DFT results

Q: What does r²SCAN+U give for Mn2V3F12 (C2)?
A: The E_form is -3.0 eV per atom.

Q: What does r2SCAN give for Ni2MnGe (I4/mmm)?
A: The modulus of rigidity (G) is 62 GPa and the elastic modulus (E) is 164 GPa.

Task: estimate the r2SCAN result for CaRh6P4 (P-6m2).
Answer: ρ_calc 8.37 g cm⁻³, ΔE vs. competing phases 41 meV atom⁻¹, cohesive energy (E_coh) 5.31 eV per atom and DOS at the Fermi level 0.47 per eV per atom

Task: estimate the r2SCAN result for La3Pt2Si6 (P-4m2).
Answer: ρ_calc 7.28 g cm⁻³, ΔE vs. competing phases 92 meV atom⁻¹, cohesive energy (E_coh) 5.55 eV per atom and DOS at the Fermi level 0.39 per eV per atom